DFT results

MACE-MPA-0 (machine-learned potential) predicts that CdHg2SeTe2 (space group Imm2) has a heat of formation of -0.3 eV per atom.

BLYP predicts that Ti5Pd (space group P4/mmm) (remark: doubtful: it includes the strain energy of another functional's geometry) has a heat of formation of -0.2 eV per atom.

DFT-PBEsol predicts that Ni4Co (space group R-3m) has a heat of formation of 0.0 eV per atom.

SOGGA11 gives Al6Ni3CuPt6 (space group I4mm) (remark: doubtful: it includes the strain energy of another functional's geometry) a heat of formation of -0.6 eV per atom.

GAM predicts that CaLaYAg (space group P4mm) (remark: doubtful: it includes the strain energy of another functional's geometry) has a heat of formation of 0.0 eV per atom.

OFR2 predicts that MoY3O6 (space group R-3) (remark: doubtful: it includes the strain energy of another functional's geometry) has a heat of formation of -3.0 eV per atom.

DFT-r2SCAN predicts that Pt2Pd2WMo (space group Pmm2) has a heat of formation of -0.2 eV per atom.

r2SCAN-L gives Ag4Au8YLa (space group P4/mmm) (remark: doubtful: it includes the strain energy of another functional's geometry) a heat of formation of -0.4 eV per atom.

DFT-PBEsol predicts that Al2In2Sc3N7 (space group R-3m) has a heat of formation of -1.2 eV per atom.

DFT-HSE06 gives CuScMg2 (space group I4/mmm) (remark: doubtful: it includes the strain energy of another functional's geometry) a heat of formation of -0.1 eV per atom.

DFT-PBEsol gives Hg2SiS4 (space group I-42m) a heat of formation of -0.4 eV per atom.

r2SCAN+SOC gives Ag2CaS2 (space group P-3m1) (remark: doubtful: it includes the strain energy of another functional's geometry) a heat of formation of -1.1 eV per atom.

DFT-PBEsol gives SnAg2SSe2 (space group Cmc2_1) a heat of formation of -0.2 eV per atom.

PET-OMAD-S (machine-learned potential) gives a sheet of Lu2SnCl2 (space group P-3m1) (1 layer) (remark: doubtful: it includes the strain energy of another functional's geometry) a heat of formation of -1.4 eV per atom.

DFT-PBEsol predicts that Co2Ag3CuCa4O4S4 (space group C222) has a heat of formation of -1.3 eV per atom.

DFT-PBEsol predicts that GaInPd12W2 (space group I4/mmm) has a heat of formation of -0.3 eV per atom.

DFT-r2SCAN predicts that Zr3S2Se3Te (space group Cm) (remark: doubtful: it includes the strain energy of another functional's geometry) has a heat of formation of -1.6 eV per atom.

SevenNet-l3i5 (machine-learned potential) gives ScTbGe (space group I4/mmm) a heat of formation of -0.7 eV per atom.

MS-PBEl gives VTi2Ge6 (space group C222) (remark: doubtful: it includes the strain energy of another functional's geometry) a heat of formation of -0.4 eV per atom.

DFT-PBEsol predicts that ZnCaSe2 (space group Cmmm) has a heat of formation of -1.1 eV per atom.

DFT-r2SCAN predicts that TiMn2AgLiSe6 (space group P312) has a heat of formation of -0.9 eV per atom.

PET-OMat-S (machine-learned potential) predicts that Nb6SnPb (space group Pm-3) has a heat of formation of 0.0 eV per atom.

PET-MAD-S 1.6 (machine-learned potential) gives a two-dimensional crystal of Bi2Sb4STe8 (space group Cm) (number of layers: 1) (remark: doubtful: it includes the strain energy of another functional's geometry) a heat of formation of -0.2 eV per atom.

PET-OMAD-S (machine-learned potential) predicts that ordered Mg0.5Zn0.5Se (space group Cmmm) has a heat of formation of -0.9 eV per atom.